Task: estimate the r2SCAN result for ordered Hg0.25Zn0.75S (space group Pmn21, #31).
Answer: magnetic moment 0.00 μB per atom

Q: What does r2SCAN+rVV10 give for the (021) surface of Ni3B (space group Pnma) (no spin)?
A: The work function is 5.05 eV.